{"compound": "K2Dy2USe6", "space_group": "C2/m", "method": "r2SCAN+rVV10", "formation energy from the elements [eV per atom]": -1.90}
{"compound": "LaCrGe3", "space_group": "P63/mmc", "method": "r2SCAN", "formation energy from the elements [eV per atom]": -0.50}
{"compound": "SrCd3Br8", "space_group": "R-3m", "method": "r2SCAN+rVV10", "formation energy from the elements [eV per atom]": -1.35}
{"compound": "FeSc2PuO8", "space_group": "Cmmm", "method": "r2SCAN+U", "formation energy from the elements [eV per atom]": -2.77}